Calculated properties

Q: What does TASK give for cubic Cl₆K₂LiLu (Fm-3m)?
A: The theoretical Eg,dir^TASK − Eg,fund^TASK is 0.00 eV.

Task: estimate the TASK result for orthorhombic CoLiO₄Si (Imma).
Answer: theoretical Eg,dir^TASK − Eg,fund^TASK 0.12 eV

Task: estimate the TASK result for monoclinic F₇HfLu (P2₁).
Answer: theoretical Eg,dir^TASK − Eg,fund^TASK 0.00 eV

Q: What does TASK give for tetragonal CaLi₂O₄Si (I-42m)?
A: The theoretical Eg,dir^TASK − Eg,fund^TASK is 0.08 eV.

Task: estimate the TASK result for cubic Li₃S₄Ta (P-43m).
Answer: theoretical Eg,dir^TASK − Eg,fund^TASK 0.25 eV

Q: What does TASK give for tetragonal AgLiO (I4/mmm)?
A: The theoretical Eg,dir^TASK − Eg,fund^TASK is 0.54 eV.

Q: What does TASK give for tetragonal AlLaO₄Sr (I4mm)?
A: The theoretical Eg,dir^TASK − Eg,fund^TASK is 0.22 eV.

Q: What does TASK give for orthorhombic AlKS₄Si (I222)?
A: The theoretical Eg,dir^TASK − Eg,fund^TASK is 0.00 eV.

Q: What does TASK give for LiGa2BrCl6 (Fdd2)?
A: The theoretical Eg,dir^TASK − Eg,fund^TASK is 0.00 eV.

Task: estimate the TASK result for tetragonal Li₃S₄V (I-42m).
Answer: theoretical Eg,dir^TASK − Eg,fund^TASK 0.17 eV

Q: What does TASK give for tetragonal Li₄S₄Sn (I4₁)?
A: The theoretical Eg,dir^TASK − Eg,fund^TASK is 0.00 eV.

Task: estimate the TASK result for orthorhombic SrSnO3 (Pnma).
Answer: theoretical Eg,dir^TASK − Eg,fund^TASK 0.04 eV

Task: estimate the TASK result for B₂O₃-II.
Answer: theoretical Eg,dir^TASK − Eg,fund^TASK 0.19 eV

Task: estimate the TASK result for elpasolite Cs₂F₆LaNa (Fm-3m).
Answer: theoretical Eg,dir^TASK − Eg,fund^TASK 0.00 eV

Q: What does TASK give for Li2CdSiO4 (Pmn21)?
A: The theoretical Eg,dir^TASK − Eg,fund^TASK is 0.26 eV.

Task: estimate the TASK result for tetragonal BaO₄PbRa (P4/mmm).
Answer: theoretical Eg,dir^TASK − Eg,fund^TASK 0.50 eV

Task: estimate the TASK result for tetragonal O₆Ra₂SrW (I4/m).
Answer: theoretical Eg,dir^TASK − Eg,fund^TASK 0.04 eV

Q: What does TASK give for trigonal Cl₆Cs₂LiSc (P-3m1)?
A: The theoretical Eg,dir^TASK − Eg,fund^TASK is 0.00 eV.

Task: estimate the TASK result for TlSO3F (R-3m).
Answer: theoretical Eg,dir^TASK − Eg,fund^TASK 0.10 eV

Q: What does TASK give for rhombohedral BO₃Y (R32)?
A: The theoretical Eg,dir^TASK − Eg,fund^TASK is 0.09 eV.

Q: What does TASK give for cubic BeF₄Li₂ (Fd-3m)?
A: The theoretical Eg,dir^TASK − Eg,fund^TASK is 0.02 eV.

Q: What does TASK give for NiAs-type BaO?
A: The theoretical Eg,dir^TASK − Eg,fund^TASK is 0.04 eV.

Task: estimate the TASK result for RaSrSnO4 (C2/m).
Answer: theoretical Eg,dir^TASK − Eg,fund^TASK 0.00 eV

Q: What does TASK give for orthorhombic AgB₂LiS₅ (C222₁)?
A: The theoretical Eg,dir^TASK − Eg,fund^TASK is 0.06 eV.